Simulation summary

Crystal, Space group, Functional, Remark, Lowest optical phonon frequency at Γ (imaginary shown as negative) [cm⁻¹]
MnRu5Ga4, "P4/mmm, #123", PET-OMat-S (machine-learned potential), -, 65.53
SrRh2SiAs, "I4mm, #107", DFT-PBEsol, -, 130.8
Ta3WMo2, P4/mmm, EAM (force field), -, 79.91
Hf2AlB6, "P6/mmm, #191", PET-OMat-S (machine-learned potential), -, 103.1
CdIn4Sb4S, "R3m, #160", DFT-PBEsol, -, 23.79
KRuPb2O6, P21/c, MACE-MPA-0 (machine-learned potential), doubtful, -25.76
Ca3Mg2In3, Immm, PET-OMat-S (machine-learned potential), -, 60.80
SrPd2GaSn, "P4/nmm, #129", PET-MAD-S 1.6 (machine-learned potential), -, -36.00
RhCo5Ni, "R3m, #160", DFT-PBEsol, -, 67.70
Nb2CSb, "R-3m, #166", PET-MAD-S 1.6 (machine-learned potential), -, 98.05
Ti6RuCu5, Cmm2, PET-MAD-S 1.6 (machine-learned potential), -, 38.13
Rb2AgRhCl6, "P-3m1, #164", DFT-PBEsol, -, 47.92
LaIrGeN, "P4/nmm, #129", DFT-PBEsol, -, 77.41
CoIn6Bi2, "P-62m, #189", MACE-MPA-0 (machine-learned potential), -, 26.41
K2Li2SnTe4, "Fmm2, #42", DFT-PBEsol, -, 42.22
SrZn2F6, P-31m, PET-MAD-S 1.6 (machine-learned potential), -, 100.5
Zr3PtCu2Al3, P-62m, MACE-MPA-0 (machine-learned potential), -, 94.26
W2Pt4Ni3, C2/m, DFT-PBEsol, -, 80.07
V2CrCo, "P4/mmm, #123", PET-OMat-S (machine-learned potential), -, 157.9
MnPt2Sn4, "R-3m, #166", DFT-PBEsol, -, 51.69
RbNbCl6, "R-3, #148", PET-OMAD-S (machine-learned potential), -, 34.90
Mn3Ru2CoAs3, "Amm2, #38", DFT-PBEsol, -, 91.68
CsRbHCl, "R3m, #160", PBEsol+D3(BJ), -, 57.19
MgHf4N5, I4/m, DFT-PBEsol, -, 136.2
Ta2S3, "P21/m, #11", PET-OMAD-S (machine-learned potential), -, 82.79
Sc4RuAg3, "P4/mmm, #123", PET-MAD-S 1.6 (machine-learned potential), -, 61.31
CoPdAs6, "C2/m, #12", DFT-PBEsol, -, 96.57
Pb4CdS5, I4, PET-OMat-S (machine-learned potential), -, 39.34
ordered Sn0.4Si0.2Ge0.4, "C2/m, #12", PET-OMAD-S (machine-learned potential), -, 69.49
Ti3SnC, "P4/mbm, #127", PET-MAD-S 1.6 (machine-learned potential), doubtful, 168.1
ordered Mg0.25Cd0.5Zn0.25O, "C2/m, #12", DFT-PBEsol, -, 98.15
Zr3Se4, "C2/m, #12", DFT-PBEsol, -, 83.25